silicon (100)-(2×1) surface with one OH group and one hydrogen atom per dimer and the groups lined up on one side of the row, band of the bend of OH bonded to Si (mixed with the motion of the slab's own bonds; 4 modes per cell), lateral cell size 1.2 nm² / rev-vdW-DF2 (remark: not checked against measurements) / infrared intensity (per cell, field normal to the surface): 79 km/mol